When a Ga atom (bonded to 4 O at 1.83 to 1.89 Å) in amorphous InGaZnO4 of low density (4.75 g/cm³) (defect-free, quenched sample 2) is calculated with r²SCAN (remark: such values missed their lab check; a learned potential made the glass; the sign means little, as η is near 1), the C_Q(⁷¹Ga) is 15.6 MHz and the asymmetry parameter η of the electric field gradient tensor is 0.90.